{"formula": "bare TiN(100)", "case": "reaction MoCl5 → MoCl4* + Cl* at a full inhibitor layer of pentanenitrile (bound by BuCN → C5H8N* + ½ H2; 2.8 per nm²), less one molecule per cell,, 1.78 nm² cell", "xc": "r2SCAN+rVV10", "remark": "an unconfirmed saddle; its electronic state is in doubt", "Bader charge of the reacting Ti atom at the transition state [e]": 1.92, "Bader charge of the reacting Mo atom at the transition state [e]": 1.37, "Bader charge of the reacting Cl atom at the transition state [e]": -0.67}
{"formula": "clean C54-TiSi₂(001) surface", "case": "reaction HfCp(OMe)3 → Hf(OMe)3* + C5H5* (HfCp(OMe)3 = (cyclopentadienyl)trimethoxohafnium), 1.57 nm² cell", "xc": "r2SCAN+rVV10", "remark": "the saddle may be that of another motion; the slab has a lower form", "Bader charge of the reacting Ti atom at the transition state [e]": 1.37, "Bader charge of the reacting Si atom at the transition state [e]": -0.86, "Bader charge of the reacting Hf atom at the transition state [e]": 2.13}